Simulation summary

DD-PBE0 on HSE06 geometries run on baddeleyite-type hafnium(IV) oxide, Sr dopant on a Hf site complexed with a Ta dopant on a Hf site, charge 0, spin 1/2, about C1 symmetry, nucleus: Hf with 7 O at 1.97 to 2.41 Å, 2.09 Å from the atom with the most spin finished: net spin on the atom (in its Voronoi cell) = -0.013 electrons